First-principles data

Calculations on Pt<sub>7</sub>Co<sub>6</sub>Fe in C2/m, #12 (under biaxial strain of +3% in the (001) plane, other dimensions fixed) with PET-OMat-S (machine-learned potential) yield an energy relative to the unstrained cell of 30.80 meV/atom and a mean in-plane stress, positive in tension of 11.66 GPa.
With PET-OMAD-S (machine-learned potential), we obtain for ordered Sn0.5Ge0.5Se0.125S0.125Te0.75 in Pm, No. 6 (+1% equibiaxial strain in (001)) an energy relative to the unstrained cell of 0.951 meV/atom and a mean in-plane stress, positive in tension of 0.545 GPa.
With CHGNet 0.3.0 (machine-learned potential), we obtain for PdV<sub>5</sub> in P4/mmm, #123 (biaxially strained by +1.6% in the (001) plane) an energy relative to the unstrained cell of 3.395 meV/atom and a mean in-plane stress, positive in tension of 2.352 GPa.
With LDA, we obtain for Mg<sub>4</sub>SrBa<sub>3</sub> in P4/mmm, #123 ([001] axis strained by +3%, remaining dimensions unchanged) (remark: doubtful) an energy relative to the unstrained cell of 3.062 meV/atom.
Calculations on SrCF in C2/m, #12 (biaxially strained by -3% in the (001) plane) with WC yield an energy relative to the unstrained cell of 10.88 meV/atom and a mean in-plane stress, positive in tension of -3.499 GPa.
Calculations on La2GeCl2 in R-3m (+0.8% biaxial strain in the (0001) plane) with PET-MAD-S 1.6+D3(BJ) (machine-learned potential) yield an energy relative to the unstrained cell of 0.955 meV/atom and a mean in-plane stress, positive in tension of 0.607 GPa.
Calculations on Al<sub>3</sub>Ga<sub>2</sub>P<sub>5</sub> in Cm, #8 ([100] axis strained uniaxially by -0.75%) with MACE-MPA-0+D3(BJ) (machine-learned potential) yield an energy relative to the unstrained cell of 0.489 meV/atom and a uniaxial stress, positive in tension of -1.034 GPa.
With SOGGA11, we obtain for C40 MoSi<sub>2</sub> ([0001] axis strained uniaxially by +1.5%) an energy relative to the unstrained cell of 2.696 meV/atom and a uniaxial stress, positive in tension of 4.213 GPa.
With r2SCAN, we obtain for U2RuGa8 intermetallic in P4/mmm (+2.4% uniaxial strain parallel to [001]) (remark: not the ground state; doubtful) an energy relative to the unstrained cell of 4.342 meV/atom and a uniaxial stress, positive in tension of 3.233 GPa.
With PBEsol, we obtain for Al<sub>3</sub>Ag<sub>7</sub> in C2/m, #12 (applied [001]–[010] shear of +0.75%) an energy relative to the unstrained cell of 0.176 meV/atom and a shear stress of 0.467 GPa.
Calculations on Ni<sub>2</sub>FeB in Pnma, #62 (biaxially strained by +1.5% in the (001) plane) with SevenNet-0 (machine-learned potential) yield an energy relative to the unstrained cell of 2.990 meV/atom and a mean in-plane stress, positive in tension of 3.267 GPa.
With MACE-MPA-0 (machine-learned potential), we obtain for Ag<sub>2</sub>Pd<sub>5</sub>As in I4/mmm, #139 (biaxially strained by -0.75% in the (110) plane) (remark: doubtful: it relaxed to a cell whose proportions differ from the given one's by over 8%) an energy relative to the unstrained cell of 0.672 meV/atom and a mean in-plane stress, positive in tension of -0.859 GPa.
Calculations on rhombohedral AlBiO<sub>3</sub> in R3c, #161 (biaxially strained by +1% in the (10-10) plane) with PBEsol yield an energy relative to the unstrained cell of 1.456 meV/atom and a mean in-plane stress, positive in tension of 2.432 GPa.
With vdW-DF2, we obtain for InSiTe<sub>3</sub> in P-31m, #162 (biaxially strained by +1% in the (0001) plane) an energy relative to the unstrained cell of 1.448 meV/atom and a mean in-plane stress, positive in tension of 0.623 GPa.
With r²SCAN+rVV10, we obtain for WOBr4 in I4 (-0.75% biaxial strain in the (001) plane) an energy relative to the unstrained cell of 0.395 meV/atom and a mean in-plane stress, positive in tension of -0.238 GPa.
With MACE-MPA-0 (machine-learned potential), we obtain for Ta<sub>2</sub>Si in I4/mcm, #140 ([110] axis strained by +2.4%, remaining dimensions unchanged) an energy relative to the unstrained cell of 11.85 meV/atom and a uniaxial stress, positive in tension of 9.380 GPa.
Calculations on CdZnTe2 in P-4m2 (+3% uniaxial strain along [110], other dimensions held) with PET-OMAD-S (machine-learned potential) yield an energy relative to the unstrained cell of 4.918 meV/atom and a uniaxial stress, positive in tension of 1.696 GPa.
With rev-vdW-DF2, we obtain for sodium tantalum iodide (NaTaI6) in C2/m (-2% equibiaxial strain in (010)) an energy relative to the unstrained cell of 3.408 meV/atom and a mean in-plane stress, positive in tension of -0.719 GPa.
With PBEsol, we obtain for wurtzite-stannite SnHgAg<sub>2</sub>Se<sub>4</sub> ([010] axis strained uniaxially by +2%) an energy relative to the unstrained cell of 1.262 meV/atom and a uniaxial stress, positive in tension of 0.765 GPa.
With PET-MAD-S 1.6 (machine-learned potential), we obtain for HfTiRh6 in P4/mmm (-1.2% biaxial strain in the (001) plane) an energy relative to the unstrained cell of 4.421 meV/atom and a mean in-plane stress, positive in tension of -4.141 GPa.
Calculations on Sc9Al3N2 in P-3m1 (-1.5% biaxial strain in the (0001) plane) with MACE-MPA-0 (machine-learned potential) yield an energy relative to the unstrained cell of 5.469 meV/atom and a mean in-plane stress, positive in tension of -3.199 GPa.
Calculations on MgLa2CrO6 in R-3 (+1.6% biaxial strain in the (0001) plane, other dimensions held) with MACE-MPA-0 (machine-learned potential) yield an energy relative to the unstrained cell of 7.196 meV/atom and a mean in-plane stress, positive in tension of 5.734 GPa.
Calculations on stannite-type ZnCu<sub>2</sub>GeSe<sub>4</sub> (biaxially strained by +1% in the (100) plane) with PBEsol yield an energy relative to the unstrained cell of 1.042 meV/atom and a mean in-plane stress, positive in tension of 0.781 GPa.
With PET-MAD-S 1.6 (machine-learned potential), we obtain for Hg<sub>4</sub>Cd<sub>2</sub>S<sub>3</sub>Se<sub>3</sub> in Cm, #8 (under biaxial strain of -2.4% in the (100) plane, other dimensions fixed) an energy relative to the unstrained cell of 11.21 meV/atom and a mean in-plane stress, positive in tension of -2.855 GPa.
With PBEsol, we obtain for Y3ScO6 in R-3 (+2.25% biaxial strain in the (10-10) plane, other dimensions held) an energy relative to the unstrained cell of 14.12 meV/atom and a mean in-plane stress, positive in tension of 7.204 GPa.
With PET-OMat-S+D3(BJ) (machine-learned potential), we obtain for Ca3YNP2 in Immm (+1.5% uniaxial strain along [001]) an energy relative to the unstrained cell of 1.990 meV/atom and a uniaxial stress, positive in tension of 1.961 GPa.
With rev-vdW-DF2, we obtain for hexagonal HgO (under biaxial strain of +1.5% in the (10-10) plane, other dimensions fixed) an energy relative to the unstrained cell of 1.405 meV/atom and a mean in-plane stress, positive in tension of 1.177 GPa.
Calculations on SnCd<sub>2</sub>Pb<sub>2</sub>S<sub>5</sub> in I4mm, #107 (biaxially strained by -0.5% in the (110) plane) with PBEsol yield an energy relative to the unstrained cell of 0.643 meV/atom and a mean in-plane stress, positive in tension of -0.754 GPa.
Calculations on Ti<sub>3</sub>ZrHf<sub>4</sub>O<sub>4</sub> in Cm, #8 (biaxially strained by +0.8% in the (010) plane) with MACE-MPA-0 (machine-learned potential) yield an energy relative to the unstrained cell of 1.690 meV/atom and a mean in-plane stress, positive in tension of 2.327 GPa.
Calculations on COS in R3m, #160 (biaxially strained by +2% in the (10-10) plane) with r²SCAN+D3(BJ) yield an energy relative to the unstrained cell of 0.894 meV/atom and a mean in-plane stress, positive in tension of 0.311 GPa.
Calculations on CoFe<sub>6</sub>Mn in P4/mmm, #123 ([001] axis strained uniaxially by -1.5%) with MEAM (force field) yield an energy relative to the unstrained cell of 1.141 meV/atom and a uniaxial stress, positive in tension of -2.107 GPa.
Calculations on Hg<sub>7</sub>O<sub>3</sub>Cl<sub>2</sub> in Pbcm, #57 (biaxially strained by -1% in the (001) plane) with r2SCAN yield an energy relative to the unstrained cell of 1.037 meV/atom and a mean in-plane stress, positive in tension of -0.696 GPa.